{"formula": "amorphous Sn79Zn21 oxide", "xc": "r²SCAN with HSE06's shift", "remark": "a learned potential made the glass", "refractive index at 633 nm": 2.056}
{"formula": "a-Si:H (27 at.% H, mass density 1.936 g cm⁻³)", "xc": "r²SCAN+rVV10", "remark": "a learned potential made the glass", "Young's modulus [GPa]": 69.0, "mean coordination": 3.98, "mean bond length [Å]": 2.351, "formation energy [eV/atom]": 0.207, "pressure [GPa]": 0.28}
{"formula": "amorphous Ta71Al17Y12 oxide", "xc": "r²SCAN+rVV10", "remark": "a learned potential made the glass", "density [g/cm³]": 6.714, "Young's modulus [GPa]": 89.1, "mean coordination of the cations": 5.47, "mean bond length [Å]": 1.983, "formation energy [eV/atom]": -3.14}
{"formula": "a-HfZrSiON (19.5 at.% Hf, 11.7 at.% Zr, 4.3 at.% Si, 51.6 at.% O and 12.9 at.% N)", "xc": "r²SCAN", "remark": "a learned potential made the glass", "static dielectric constant": 19.7}
{"formula": "amorphous hafnium yttrium oxide (Hf0.93Y0.07O1.965)", "xc": "r²SCAN", "remark": "a learned potential made the glass", "static dielectric constant": 19.8}
{"formula": "amorphous aluminum yttrium silicon oxide (Y/(Al+Y+Si) = 0.31, Si/(Al+Y+Si) = 0.14)", "xc": "r²SCAN", "remark": "a learned potential made the glass", "formation energy [eV/atom]": -3.316}
{"formula": "amorphous Al82Y13Hf5 oxide", "xc": "r²SCAN+rVV10", "remark": "a learned potential made the glass", "density [g/cm³]": 3.935, "Young's modulus [GPa]": 156, "mean coordination of the cations": 4.98, "mean bond length [Å]": 1.920, "formation energy [eV/atom]": -3.35}
{"formula": "a-SiAlON (25.7 at.% Si, 15.1 at.% Al, 29.6 at.% O and 29.6 at.% N)", "xc": "r²SCAN", "remark": "a learned potential made the glass", "static dielectric constant": 7.79}
{"formula": "amorphous Co-Ta-Ni-B alloy (19 at.% Ta, 18 at.% Ni and 9 at.% B, balance Co)", "xc": "r²SCAN", "remark": "a learned potential made the glass", "density [g/cm³]": 11.09, "mean coordination": 12.1, "mean bond length [Å]": 2.537, "formation energy [eV/atom]": 0.00241}
{"formula": "a-AlSiON (33 at.% Al, 10.4 at.% Si, 28.8 at.% O and 27.7 at.% N)", "xc": "r²SCAN+rVV10", "remark": "a learned potential made the glass", "density [g/cm³]": 3.111, "Young's modulus [GPa]": 204, "mean coordination of the cations": 4.28, "mean bond length [Å]": 1.823, "formation energy [eV/atom]": -2.18}
{"formula": "amorphous Si76B13Y11 oxide", "xc": "r²SCAN+rVV10", "remark": "a learned potential made the glass", "density [g/cm³]": 2.567, "Young's modulus [GPa]": 59.6, "mean coordination of the cations": 4.04, "mean bond length [Å]": 1.694, "formation energy [eV/atom]": -3.00}
{"formula": "amorphous hafnium silicon niobium oxide (Si/(Hf+Si+Nb) = 0.28, Nb/(Hf+Si+Nb) = 0.2)", "xc": "r²SCAN+rVV10", "remark": "a learned potential made the glass", "density [g/cm³]": 6.061, "Young's modulus [GPa]": 88.7, "mean coordination of the cations": 5.44, "mean bond length [Å]": 1.970, "formation energy [eV/atom]": -3.30}
{"formula": "amorphous Al65Zr24Si11 oxide", "xc": "r²SCAN", "remark": "a learned potential made the glass", "static dielectric constant": 11.4}
{"formula": "a-Te-As-Se (32 at.% As and 26 at.% Se, balance Te)", "xc": "r²SCAN+rVV10", "remark": "a learned potential made the glass", "density [g/cm³]": 5.092, "Young's modulus [GPa]": 16.7, "mean coordination": 2.38, "mean bond length [Å]": 2.591, "formation energy [eV/atom]": 0.0576}
{"formula": "amorphous Si38Te57Se5", "xc": "r²SCAN with HSE06's shift", "remark": "a learned potential made the glass", "refractive index at 1550 nm": 2.940}
{"formula": "a-HfScON (25.3 at.% Hf, 12.5 at.% Sc, 47.9 at.% O and 14.3 at.% N)", "xc": "r²SCAN", "remark": "a learned potential made the glass", "static dielectric constant": 21.9}
{"formula": "a-Te-Se-Si-Ge (28 at.% Se, 26 at.% Si and 9 at.% Ge, balance Te)", "xc": "r²SCAN with HSE06's shift", "remark": "a learned potential made the glass", "refractive index at 1550 nm": 2.707}
{"formula": "amorphous Si50Y33Al17 oxynitride with 32% N", "xc": "r²SCAN+rVV10", "remark": "a learned potential made the glass", "density [g/cm³]": 3.710, "Young's modulus [GPa]": 120, "mean coordination of the cations": 4.81, "mean bond length [Å]": 1.991, "formation energy [eV/atom]": -2.66}
{"formula": "amorphous tantalum barium germanium oxide (Ba/(Ta+Ba+Ge) = 0.28, Ge/(Ta+Ba+Ge) = 0.13)", "xc": "r²SCAN with HSE06's shift", "remark": "a learned potential made the glass", "calculated Tauc gap [eV]": 4.87, "refractive index at 633 nm": 1.938}
{"formula": "amorphous aluminum lutetium hafnium oxide (Lu/(Al+Lu+Hf) = 0.41, Hf/(Al+Lu+Hf) = 0.08)", "xc": "r²SCAN with HSE06's shift", "remark": "a learned potential made the glass", "calculated Tauc gap [eV]": 5.63, "refractive index at 633 nm": 1.832}
{"formula": "a-(Zr0.64Hf0.36)O2", "xc": "r²SCAN+rVV10", "remark": "a learned potential made the glass", "density [g/cm³]": 6.924, "Young's modulus [GPa]": 141, "mean coordination of the cations": 6.53, "mean bond length [Å]": 2.123, "formation energy [eV/atom]": -3.68}
{"formula": "amorphous Al61Mg17B14Ti8 oxide", "xc": "r²SCAN with HSE06's shift", "remark": "a learned potential made the glass", "calculated Tauc gap [eV]": 4.21, "refractive index at 633 nm": 1.711}
{"formula": "amorphous tantalum germanium aluminum oxide (Ge/(Ta+Ge+Al) = 0.31, Al/(Ta+Ge+Al) = 0.11)", "xc": "r²SCAN with HSE06's shift", "remark": "a learned potential made the glass", "calculated Tauc gap [eV]": 4.82, "refractive index at 633 nm": 1.954}
{"formula": "amorphous tin aluminum germanium oxide (Al/(Sn+Al+Ge) = 0.36, Ge/(Sn+Al+Ge) = 0.09)", "xc": "r²SCAN", "remark": "a learned potential made the glass", "static dielectric constant": 12.1}